We ran HSE06-D3//r2SCAN+rVV10 on benzotriazole adsorbed on α-cristobalite SiO2(101) with 4.9 single silanols per nm² (associative (non-dissociative) adsorption at 0.61 nm⁻²) (remark: the same calculation in r2SCAN+rVV10 missed its lab check) and found that its adsorption energy E_ads (negative = exothermic) is -1.18 eV.

We ran RPBE-D3//r2SCAN+rVV10 on Hf(NEtMe)4 adsorbed on Si(100)-(2×1), with one OH and one H on each dimer, and every OH on the same side of the row (associative (non-dissociative) adsorption at 0.42 nm⁻²) (remark: not checked against measurements; at best metastable, as a reacted form is lower in r2SCAN+rVV10) and found that its adsorption energy E_ads (negative = exothermic) is -0.87 eV.

We ran RPA@PBEsol//r2SCAN+rVV10 on HfCl4(ads) on bare α-phase Al2O3(0001) (associative (non-dissociative) adsorption at 0.73 nm⁻²) (remark: not checked against measurements; at best metastable, as a reacted form is lower in r2SCAN+rVV10) and found that its adsorption energy E_ads (negative = exothermic) is -4.03 eV.

When InMe3 adsorbed on chlorinated monoclinic HfO2(-111), with 2.3 terminal Cl and 6.9 bridging Cl per nm² (associative (non-dissociative) adsorption at 0.76 nm⁻²) is calculated with r2SCAN+rVV10 (remark: not checked against measurements; at best metastable, as a reacted form is lower in r2SCAN+rVV10), the adsorption energy E_ads (negative = exothermic) is -0.58 eV.